Calculated properties

crystal, symmetry, system, functional, result
BaAgBi intermetallic, #194, "Cs-on-Ba substitution, sublattice concentration 1/8", HSE06, calculated gap between filled and empty levels 0.000 eV
Zn2SiO4, #148, "Au-on-Zn substitution (site 1 of 2), sublattice concentration 1/12", DD-RSH-CAM, calculated gap between filled and empty levels 4.210 eV; net spin moment of the cell 1 μB; largest spin moment on one atom 0.512 μB
MgZnO2, Pmc21, "P substituting for O (next to 3 Mg and 1 Zn), 1 in 16", LDA, calculated gap between filled and empty levels 0.000 eV
InSbSe3, -, "neutral vacant Sb site in a sheet, 20 atoms/cell", PBEsol, calculated gap between filled and empty levels 0.000 eV
Sb4Te2Se, #12, "Br-on-Te substitution (site 1 of 2), sublattice concentration 1/12", HSE06+D3(BJ), calculated gap between filled and empty levels 0.000 eV
Cs2BrClF2, #107, "neutral vacant Cl site, 30 atoms/cell", RS-DDH, calculated gap between filled and empty levels 4.509 eV; net spin moment of the cell 1 μB; largest spin moment on one atom 0.544 μB
Ge11SiC4, #6, "neutral vacant Ge site (site 7 of 11), 48 atoms/cell", PBEsol, calculated gap between filled and empty levels 0.000 eV
In3Ga2AsSb4, #5, "Si-on-Ga substitution (site 2 of 2), sublattice concentration 1/6", optPBE-vdW, calculated gap between filled and empty levels 0.000 eV